4-atom Mo cluster on TiN(111), with a full layer of O in the places of the next N, and H on one O in three | r2SCAN+rVV10 (remark: an idealized termination; this method missed its lab check; reactions weren't searched for, so a lower one may exist) | energy of the surface-bond-breaking configuration relative to the lowest-energy intact configuration -2.21 eV
a 6-atom Ru cluster on monolayer 1T-HfS2 | r2SCAN+rVV10 (remark: this method missed its lab check; reactions weren't searched for, so a lower one may exist) | energy of the surface-bond-breaking configuration relative to the lowest-energy intact configuration -2.27 eV
Al_4 cluster on Si(111):H with each top-layer Si atom bonded to one H | r2SCAN+rVV10 (remark: this method missed its lab check; reactions weren't searched for, so a lower one may exist) | energy of the surface-bond-breaking configuration relative to the lowest-energy intact configuration -2.09 eV
a 3-atom Ru cluster on bare TiC(100) | r2SCAN+rVV10 (remark: this method missed its lab check; reactions weren't searched for, so a lower one may exist) | energy of the surface-bond-breaking configuration relative to the lowest-energy intact configuration -0.52 eV
tungsten cluster containing 6 atoms, supported on aluminum(111) | r2SCAN+rVV10 (remark: this method missed its lab check; reactions weren't searched for, so a lower one may exist) | energy of the surface-bond-breaking configuration relative to the lowest-energy intact configuration -5.25 eV
supported Ir cluster of 4 atoms on α-SiO2(101) (cristobalite) with 4.9 single SiOH/nm² | r2SCAN+rVV10 (remark: this method missed its lab check; reactions weren't searched for, so a lower one may exist) | energy of the surface-bond-breaking configuration relative to the lowest-energy intact configuration -0.48 eV
supported Ta_2 cluster on a single layer of WSe2 | r2SCAN+rVV10 (remark: this method missed its lab check; reactions weren't searched for, so a lower one may exist) | energy of the surface-bond-breaking configuration relative to the lowest-energy intact configuration -4.85 eV
a 5-atom Rh cluster on monolayer 1T-PtSe2 | r2SCAN+rVV10 (remark: this method missed its lab check; reactions weren't searched for, so a lower one may exist) | energy of the surface-bond-breaking configuration relative to the lowest-energy intact configuration -2.64 eV
Mo_n (n = 4) on O-precovered Ru(0001) (¼ ML O in hcp hollows, 2×2 periodicity) | r2SCAN+rVV10 (remark: the slab's magnetism may be an artefact; this method missed its lab check; reactions weren't searched for, so a lower one may exist) | energy of the surface-bond-breaking configuration relative to the lowest-energy intact configuration -5.57 eV
a 3-atom Mo cluster on monolayer 1T-SnS2 | r2SCAN+rVV10 (remark: this method missed its lab check; reactions weren't searched for, so a lower one may exist) | energy of the surface-bond-breaking configuration relative to the lowest-energy intact configuration -4.45 eV
supported Rh_2 cluster on a single layer of MoS2 | r2SCAN+rVV10 (remark: this method missed its lab check; reactions weren't searched for, so a lower one may exist) | energy of the surface-bond-breaking configuration relative to the lowest-energy intact configuration -0.04 eV
a 5-atom Pt cluster on Ag(111) | r2SCAN+rVV10 (remark: this method missed its lab check; reactions weren't searched for, so a lower one may exist) | energy of the surface-bond-breaking configuration relative to the lowest-energy intact configuration -0.60 eV
a 5-atom Cu cluster on β-Si3N4(0001) with 6.0 Si-H and 6.0 NH per nm² | r2SCAN+rVV10 (remark: this method missed its lab check; reactions weren't searched for, so a lower one may exist) | energy of the surface-bond-breaking configuration relative to the lowest-energy intact configuration -0.30 eV
supported W_4 cluster on bare GaN(10-10) | r2SCAN+rVV10 (remark: this method missed its lab check; reactions weren't searched for, so a lower one may exist) | energy of the surface-bond-breaking configuration relative to the lowest-energy intact configuration -1.84 eV
Ti_3 on clean tetragonal W2N(001) (β-Mo2N structure) | PBEsol (remark: the surface is metastable, as it has a lower form; the same calculation in r2SCAN+rVV10 missed its lab check; reactions weren't searched for, so a lower one may exist) | energy of the surface-bond-breaking configuration relative to the lowest-energy intact configuration -1.01 eV
3-atom platinum cluster on the bare (001) face of β-Mo2N | PBEsol (remark: the same calculation in r2SCAN+rVV10 missed its lab check; reactions weren't searched for, so a lower one may exist) | energy of the surface-bond-breaking configuration relative to the lowest-energy intact configuration -0.61 eV
supported Co_3 cluster on bare RuO2(110) | PBEsol (remark: the slab's magnetism may be an artefact; the same calculation in r2SCAN+rVV10 missed its lab check; reactions weren't searched for, so a lower one may exist) | energy of the surface-bond-breaking configuration relative to the lowest-energy intact configuration -0.21 eV
a 3-atom Mn cluster on bare cubic TaN(100), distorted | PBEsol (remark: a soft, vacancy-free slab, unlike the real crystal; the same calculation in r2SCAN+rVV10 missed its lab check; reactions weren't searched for, so a lower one may exist) | energy of the surface-bond-breaking configuration relative to the lowest-energy intact configuration -0.59 eV
a 5-atom Ni cluster on monolayer MoSe2 | r2SCAN+rVV10 (remark: this method missed its lab check; reactions weren't searched for, so a lower one may exist) | energy of the surface-bond-breaking configuration relative to the lowest-energy intact configuration -2.52 eV
a 4-atom Mo cluster on bare CoSi2(111), ending in a Si-Co-Si trilayer | r2SCAN+rVV10 (remark: this method missed its lab check; reactions weren't searched for, so a lower one may exist) | energy of the surface-bond-breaking configuration relative to the lowest-energy intact configuration -0.04 eV
2-atom copper cluster adsorbed on the hydrogen-passivated 4H-SiC(0001) surface (one H per outermost Si) | r2SCAN+rVV10 (remark: this method missed its lab check; reactions weren't searched for, so a lower one may exist) | energy of the surface-bond-breaking configuration relative to the lowest-energy intact configuration -1.25 eV
Rh4 adsorbed on clean wurtzite ZnO(10-10) | r2SCAN+rVV10 (remark: this method missed its lab check; reactions weren't searched for, so a lower one may exist) | energy of the surface-bond-breaking configuration relative to the lowest-energy intact configuration -0.02 eV